DFT results

At the OFR2 level, TiCr₂ (#227) (-1.5% isotropic strain within the (001) plane) shows a density of states within about 0.2 eV of the Fermi level of 0.523 states/eV per atom, an energy relative to the unstrained cell of 5.774 meV/atom and a mean in-plane stress, positive in tension of -4.669 GPa.

According to HSE06 hybrid DFT, ScZrRu₂ (#123) has a density of states within about 0.2 eV of the Fermi level of 0.295 states/eV per atom, a mean Fermi velocity of 8.156 10⁵ m/s, a shear modulus (Hill average) of 92.08 GPa, a Young's modulus (Hill average) of 235.6 GPa, an elastic constant C11 of 357.9 GPa and an elastic constant C12 of 94.59 GPa.

According to SOGGA, PbSn (#166) ([11̄00] axis strained uniaxially by -2%) has a density of states within about 0.2 eV of the Fermi level of 0.192 states/eV per atom.

At the mBEEF level, NiAl₅ (#12) shows a density of states within about 0.2 eV of the Fermi level of 0.363 states/eV per atom.

At the TASK level, cuprous telluride (#12) shows a density of states within about 0.2 eV of the Fermi level of 0.231 states/eV per atom.

At the DFT (PBEsol) level, Cu₂Al₃ (#164) (using the Ru₂Al₃ cell parameters) shows a density of states within about 0.2 eV of the Fermi level of 0.299 states/eV per atom.

At the LAK level, BaMgGa (#129) (using the BaMgSi cell parameters) shows a density of states within about 0.2 eV of the Fermi level of 0.651 states/eV per atom.

According to PBEsol+SOC, NbCuCo₄ (#216) has a density of states within about 0.2 eV of the Fermi level of 1.395 states/eV per atom, a largest spin moment on one atom of 0.870 μB and a largest orbital moment on one atom, in size of 0.061 μB.

At the LAK level, TiAl₂ (#65) shows a density of states within about 0.2 eV of the Fermi level of 0.386 states/eV per atom.

According to optB88-vdW, HfNbSi₂C₄ (#156) has a density of states within about 0.2 eV of the Fermi level of 0.376 states/eV per atom.

According to HSE06 hybrid DFT, La2PtAu (Amm2) has a density of states within about 0.2 eV of the Fermi level of 0.698 states/eV per atom and a mean Fermi velocity of 5.060 10⁵ m/s.

At the vdW-DF3-opt1 level, Sc2PBi (P63/mmc) (at 2 GPa) shows a density of states within about 0.2 eV of the Fermi level of 0.619 states/eV per atom.

According to r2SCAN meta-GGA, hexagonal zirconium monoxide (uniaxial strain ∥ [11̄00]: +1.6%, transverse dimensions constant) has a density of states within about 0.2 eV of the Fermi level of 0.034 states/eV per atom, an energy relative to the unstrained cell of 3.635 meV/atom and a uniaxial stress, positive in tension of 5.593 GPa.

According to HISS, Pb₂TiNbO₆ (#123) (+2% isotropic strain within the (001) plane) has a density of states within about 0.2 eV of the Fermi level of 0.208 states/eV per atom, an energy relative to the unstrained cell of 11.96 meV/atom and a mean in-plane stress, positive in tension of 7.411 GPa.

According to DFT-LDA, CaYRh₂ (#225) (using the CaYPt₂ cell parameters) has a density of states within about 0.2 eV of the Fermi level of 0.369 states/eV per atom and a mean Fermi velocity of 7.621 10⁵ m/s.

At the HSE06 hybrid DFT level, Mn₃Ni₂ (#71) shows a density of states within about 0.2 eV of the Fermi level of 0.344 states/eV per atom, a spin polarisation near the Fermi level of -29.08 % and a largest spin moment on one atom of 4.265 μB.

At the DFT (PBEsol) level, Zr₂TaSn (#63) shows a density of states within about 0.2 eV of the Fermi level of 0.835 states/eV per atom, a shear modulus (Hill average) of 45.28 GPa, a Young's modulus (Hill average) of 121.8 GPa, a Poisson's ratio (Hill average) of 0.345, a longitudinal speed of sound in a polycrystal of 4.412 km/s and a transverse speed of sound in a polycrystal of 2.147 km/s.

According to HISS+SOC, V2W (P-3m1) has a density of states within about 0.2 eV of the Fermi level of 0.731 states/eV per atom and a mean Fermi velocity of 4.286 10⁵ m/s.

According to DFT-LDA, V₃Pd₂ (#139) (using the V₃Au₂ cell parameters) has a density of states within about 0.2 eV of the Fermi level of 0.976 states/eV per atom.

At the BEEF-vdW level, NiIr₇ (#225) shows a density of states within about 0.2 eV of the Fermi level of 1.077 states/eV per atom, a spin polarisation near the Fermi level of -3.98 %, a shear modulus (Hill average) of 187.9 GPa, a Young's modulus (Hill average) of 467.9 GPa, an elastic constant C11 of 495.1 GPa and an elastic constant C12 of 210.7 GPa.

At the DFT (PBEsol) level, HfV₂C (#65) shows a density of states within about 0.2 eV of the Fermi level of 0.775 states/eV per atom, a mean Fermi velocity of 2.627 10⁵ m/s, a Drude plasma energy (mean over directions) of 3.851 eV and a resistivity times mean free path, ρλ (mean over directions) of 11.66 10⁻¹⁶ Ω m².

According to DFT (PBEsol), LiZr3 (Cmcm) has a density of states within about 0.2 eV of the Fermi level of 1.064 states/eV per atom, a shear modulus (Hill average) of 23.01 GPa, a Young's modulus (Hill average) of 62.12 GPa, a Poisson's ratio (Hill average) of 0.350, a longitudinal speed of sound in a polycrystal of 4.233 km/s and a transverse speed of sound in a polycrystal of 2.035 km/s.

According to HSE06 hybrid DFT, SrCoRuGe2 (I-4m2) has a density of states within about 0.2 eV of the Fermi level of 0.307 states/eV per atom, a shear modulus (Hill average) of 62.61 GPa, a Young's modulus (Hill average) of 148.9 GPa, an elastic constant C11 of 211.3 GPa, an elastic constant C12 of 46.34 GPa and an elastic constant C13 of 40.71 GPa.

According to DFT (PBEsol), Lu2In (P63/mmc) has a density of states within about 0.2 eV of the Fermi level of 1.138 states/eV per atom, a Drude plasma energy (mean over directions) of 3.354 eV, a Drude plasma energy (in the basal plane) of 2.814 eV, a Drude plasma energy (along c) of 4.233 eV, a resistivity times mean free path, ρλ (mean over directions) of 14.92 10⁻¹⁶ Ω m² and a resistivity times mean free path, ρλ (in the basal plane) of 20.74 10⁻¹⁶ Ω m².